Simulation summary

* TaSi5C6 [P3m1], +3% biaxial strain in the (0001) plane: GFN1-xTB (tight binding) density of states N(E) averaged over approximately E_F ± 0.4 eV 0.217 states/eV per atom, E_strain 27.01 meV per atom, mean biaxial stress (tension positive) 11.79 GPa